Calculated properties

r2SCAN predicts that Va_B^× in AlB2-type B2Cr (B-rich limit) has a formation energy E_f of 1.27 eV.

r2SCAN gives a neutral Ga vacancy in Ga4As3N [P-43m] (Ga-rich) a formation energy E_f of 2.69 eV.